rock salt AlN with Sc on 12.5% of the cation sites, stress-free, one quasi-random Al42Sc6N48 cell | LDA (remark: the same calculation in HSE06 missed its lab check) | calculated bandgap (counting any defect levels) 2.5 eV